Calculated properties

Task: estimate the r²SCAN result for a Sc substitutional on Hf adjacent to an Y substitutional on Hf (Sc_Hf–Y_Hf) in m-HfO2 (lowest-energy configuration for each charge state) (remark: the pair may not be bound; its two charges lie on unlike sites or axes; not checked against measurements).
Answer: (0/−2) defect level above the top of the valence band 0.34 eV, linear pressure coefficient of ε(0/-2) − E_VBM 2 meV/GPa and pressure coefficient of the depth of the (0/-2) charge transition level below the conduction band edge 3 meV/GPa

Task: estimate the rev-vdW-DF2//r2SCAN+rVV10 result for the etch step (*N)2SiF2 + H(g) → (*N)SiHF2 + *N• (H• breaking the Si-N back bond, from the Si side; once the site has reacted with 1 HF) on a-Si3N4 (4.3 F nm⁻², 4.3 NH nm⁻²) (site starting with two Si–F bonds (1.58, 1.58 Å) and two Si–N bonds (1.72, 1.74 Å) on one Si, rupture of the 1.74 Å bond, 1.16 nm² per cell) (remark: not checked against measurements; one patch of a glass that a learned potential made; one site of one small amorphous model; the surface is metastable, as it has a lower form).
Answer: reactant adsorption energy (negative if bound) -0.11 eV

Task: estimate the rev-vdW-DF2 on r2SCAN+rVV10 geometries result for one Zr atom on free-standing graphene with a divacancy rebuilt as three pentagons and three heptagons (remark: not checked against measurements; a trap on the path costs more to leave; assumes that the spin changes freely).
Answer: energy barrier for passing through the monolayer from the landing site 3.98 eV

Task: estimate the LAK on r2SCAN geometries result for an O atom (bonded to 1 In and 2 Ga; 3.25 Å from the defect) at interstitial H (charge -1; as H on metal; nearest metals In at 1.8 Å, In at 2.0 Å, In at 3.0 Å, In at 3.4 Å and Ga at 3.5 Å) in amorphous InGaO_x (In/Ga = 2/1) (remark: such values missed their lab check; a learned potential made the glass; usually not the lowest form at this charge; includes a lasting rearrangement of the glass).
Answer: ¹⁷O NMR quadrupolar coupling parameter C_Q 4.67 MHz

Task: estimate the rev-vdW-DF2 result for a 5-atom Mg cluster on α-cristobalite SiO2(101) with 4.9 single silanols per nm² (unreacted with the surface) (remark: the same calculation in r2SCAN+rVV10 missed its lab check; may include a change of the surface itself).
Answer: relative energy of the upright or heaped isomer with respect to the flat-lying isomer -0.57 eV

Q: What does rev-vdW-DF2 give for the reaction SiH4* → SiH3* + H* on Si-terminated PtSi(011) (axes b < a < c) precovered with 3.8 CH2CHCH2 per nm² (in-plane cell area 1.58 nm²) (remark: not checked against measurements)?
A: The reaction energy at infinite separation of the adsorbed species is -0.49 eV.

Task: estimate the r²SCAN result for a Zn atom (bonded to 4 O; 2.50 Å from the defect) at interstitial H (charge +1; as a hydroxyl; nearest metals Zn at 2.4 Å, In at 2.5 Å, Zn at 2.5 Å, Ga at 2.6 Å and Zn at 2.7 Å) in amorphous indium gallium zinc oxide with an atomic ratio of In:Ga:Zn = 3:2:1 (remark: not checked against measurements; a learned potential made the glass; without the cell's charged background, about 0.2 eV higher per unit of positive charge; with the core hole its sign may differ).
Answer: Zn 1s BE shift (initial state only) vs. mean Zn BE of the defect-free film 0.57 eV and initial-state ΔBE(Zn 1s) vs. the same atom without the defect 0.32 eV

Task: estimate the HSE06 result for Ge on La's site in hexagonal La2O3 (P-3m1) (charge -2, spin 1/2, about C1 symmetry, nucleus: Ge with 2 O at 1.94 to 1.98 Å and 1 La at 3.25 Å, part of the defect and with the most spin) (remark: this charge is never the stable one; the isotropic part lacks core polarization).
Answer: ⁷³Ge Fermi contact hyperfine interaction 46.4 MHz and uniaxial part (A∥ − A_iso)/2 of the Ge-73 hyperfine tensor -26.4 MHz

Task: estimate the r2SCAN+rVV10//rev-vdW-DF2 result for the reaction Al(CH3)3Cl* → Al(CH3)3* + Cl* on Al-terminated θ-CuAl2(001) (remark: the same calculation in rev-vdW-DF2 missed its lab check).
Answer: forward activation barrier from the adsorbed reactant 0.37 eV

Q: What does r2SCAN+rVV10 give for the reaction Ge-Ge + H2O → Ge-OH + H-Ge of one molecule with one Ge-Ge bond in amorphous phase of GeSe (IS with molecule adjacent, typical 2.47 Å Ge–Ge bond with attacked Ge (2 Se, 2 Ge) and leaving Ge (2 Se, 2 Ge, angles to the bond 91°, 102°, 151°)) (remark: a learned potential made the glass)?
A: The Ge(attacked)–Ge(leaving) distance is 2.47 Å, the r(Ge_attacked–O_molecule) is 5.90 Å, the distance between the attacking molecule's oxygen and the transferring hydrogen is 0.98 Å and the r(leaving Ge···transferred H) is 6.48 Å.

Task: estimate the PBEsol + Landauer transport result for Co substituting for Si at the (101) twin boundary in MnP-type NiSi (1.98 solute atoms per nm²) (remark: the same calculation in r2SCAN missed its lab check on pure metals' clean boundaries; a lower structure may exist; what a magnetic solute adds depends strongly on the functional; may not be converged).
Answer: solute-induced increase in specific grain boundary resistance 1.26 fΩ m², area-specific resistance 2.87 fΩ m², mean probability of electron backscattering at the interface 64.5 % and Landauer G/A 0.2246 ×10¹⁵ S/m²

Task: estimate the HSE06 + one-dimensional multiphonon theory result for a N substitutional on O adjacent to a Zn-site vacancy (N_O–V_Zn) in InGaZnO4 (P2/m) (ordered cation sublattice, O site of 3 In, 1 Zn neighbours (average 2.12 Å), on e⁻ capture the O site of 2 Ga, 2 Zn neighbours (average 1.99 Å), net spin 0 μB in the +3 state and 1 μB in the +2 state) (remark: it has rearranged away from the named sites; the same atoms are lower as another defect; from an extrapolated curve; other routes probably dominate; such values missed their lab check badly, and real capture can be far faster).
Answer: σ_n (direct multiphonon, 300 K, q = +3) 8.6e-15 cm², σ_n (direct multiphonon, 150 K, q = +3) 2e-14 cm², σ_n (direct multiphonon, 450 K, q = +3) 5e-15 cm², electron capture coefficient C_n at 300 K by direct multiphonon capture, initial charge state +3 2e-07 cm³/s and apparent activation energy for thermally activated electron capture, from σ_n(T) near 300 K, capture at charge +3 -0.03 eV

Task: estimate the ωB97X-D3(BJ) result for the transition state of the gas-phase abstraction Pt(CH3)3Cp + CH3 → Pt(CH2)(CH3)2Cp + CH4 (on the doublet surface).
Answer: magnitude of the imaginary vibrational frequency 1799 cm⁻¹, q_Hirshfeld (first reactant fragment) 0.04 e and integrated spin density on the atoms of reactant 1 0.49

Task: estimate the r2SCAN+rVV10 result for Hf(NMe2)4 adsorbed on GaN(10-10), with one OH on each top Ga and one H on each top N (adsorbed without dissociation, 1.01/nm²) (remark: at best metastable, as a reacted form is lower in r2SCAN+rVV10).
Answer: energy cost of deforming the surface to its adsorbed geometry 0.32 eV, adsorbate strain energy (distortion/interaction analysis) 0.57 eV, interaction energy of adsorbate and substrate frozen in their adsorbed geometries -2.34 eV and nonlocal dispersion contribution to the adsorption energy -0.86 eV

Q: What does HISS give for Fe on Ti's site in anatase TiO2 (I41/amd) (net spin 4 μB at charge +2 and 3 μB at charge +1) (remark: the same atoms are lower as another defect; the spin is unsure; a lower electronic state was found; such values missed their lab check)?
A: The reorganization energy in charge state +2, from the optimized geometry of charge state +1 is 1.28 eV, the dimensionless Huang–Rhys coupling constant S for the defect relaxing in charge state +2 from its charge +1 geometry is 28, the effective phonon energy ħΩ in charge state +2, along the +2/+1 configuration coordinate is 41 meV, the reorganization energy in charge state +1, from the optimized geometry of charge state +2 is 1.35 eV, the dimensionless Huang–Rhys coupling constant S for the defect relaxing in charge state +1 from its charge +2 geometry is 27 and the effective phonon energy ħΩ in charge state +1, along the +2/+1 configuration coordinate is 46 meV.

Task: estimate the ωB97M-V/SMD//B3LYP-D4 with no outer waters result for aqueous [La(C2H3O2)2(H2O)5]⁺ (distorted capped square antiprismatic, singlet, ligand bound by 4 carboxyl O; ligand, in any protonation state: acetate).
Answer: smallest Wiberg bond index for carboxy O atoms bound to La 0.25, largest Wiberg index of the La–O bonds to carboxyl donor atoms 0.26, minimum lanthanum–water Wiberg bond index 0.24 and highest WBI among the La–H2O bonds 0.25

Task: estimate the r2SCAN+rVV10 with HSE06 band edges result for a Zn substitutional on Al (Zn_Al) in ordered Ga0.5Al0.5Sb (P-4m2) (chemically ordered alloy, elemental reservoirs (Δμ_i = 0 for all species)) (remark: not checked against measurements).
Answer: defect formation enthalpy with the Fermi energy at midgap 0.36 eV and energetically most favorable charge state, Fermi level halfway between VBM and CBM -1 e

Q: What does r²SCAN give for Ag segregated to the coincidence interface between Mo(110) and TiN(001) (1 solute per 0.84 nm², 12:10 surface unit cell match, twist angle 26.2°, TiN strain -1.9% and -4.1%) (remark: this method missed its lab check; an idealized interface, with no sites tried inside the TiN; the fracture surfaces are metastable)?
A: The Rice-Wang change in work of separation per solute atom, solute on the Mo fracture surface (negative if embrittling) is -1.32 eV and the ΔW_sep (solute on the Mo fracture surface) is -0.25 J/m^2.

Q: What does RPBE//rev-vdW-DF2 give for the surface reaction Si3H8* → SiH3SiHSiH3* + H* on the (110) face of CsCl-type RuSi with mixed Ru–Si termination and 3.1 preadsorbed PF3 per nm² (in-plane cell area 0.97 nm²) (remark: an adsorbate has partly split; it may split as it lands)?
A: The forward activation barrier from the adsorbed reactant is 0.48 eV.

Task: estimate the optB86b-vdW on r2SCAN geometries result for Li dissolved in W2C (P-31m) (Δμ_i ≤ 0 and vacancy E_f ≥ 0 as the only bounds on the rich limits, no limits from other compounds) (remark: not checked against measurements).
Answer: equilibrium E_a for interstitial diffusion from the ground-state site, W-rich 4.45 eV and equilibrium E_a for interstitial diffusion from the ground-state site, C-rich 4.53 eV

Task: estimate the r2SCAN+rVV10 result for the removal of one surface atom as GeO(g) on Ge(100)-(2×1)-H with H–Ge–Ge–H dimers, after uptake of 6.3 O per nm² (surface area of 1.28 nm² per cell) (remark: not checked against measurements; a rebuilt layer, which a real surface needn't reach; an upper bound).
Answer: E_removal (easiest site found, any ligands from the surface) 3.94 eV

Task: estimate the HSE06 result for a vanadium substitutional on Ge in rutile GeO2 (P42/mnm) (charge 0, spin 1/2, about D2h symmetry, nucleus: Ge with 6 O at 1.87 to 1.91 Å, 3.44 Å from the atom with the most spin, mean of 4 alike) (remark: the isotropic part lacks core polarization).
Answer: ⁷³Ge Fermi contact hyperfine interaction -0.74 MHz and uniaxial part (A∥ − A_iso)/2 of the Ge-73 hyperfine tensor -0.06 MHz

Q: What does rev-vdW-DF2 with HSE06 band edges give for a C substitutional on Sn (C_Sn) in inverse spinel Zn2SnO4 (P4122) (using elemental reference phases for the atomic chemical potentials) (remark: not checked against measurements)?
A: The defect formation enthalpy with the Fermi energy at midgap is 3.27 eV and the energetically most favorable charge state, Fermi level halfway between VBM and CBM is 0.00 e.

Q: What does r2SCAN+rVV10 give for a surface Al atom (bonded to 5 O, and to O of the adsorbate; 1.6 Å below the adsorbate-free surface's top heavy atom; one of 2 alike) beside reacted acetylacetone (enol) (split into C5H7O2 (on Al) and H (on O)) on hydroxylated (1-102)-oriented α-Al2O3 slab with 4.1 singly coordinated and 4.1 bridging OH groups per nm² (adsorbed at a surface density of 0.82 × 10¹⁴ per cm²) (remark: other products may be lower)?
A: The shortest Al–O bond is 1.79 Å, the maximum Al–O bond length is 2.03 Å and the aluminum–oxygen bond distance to the adsorbate is 1.99 Å.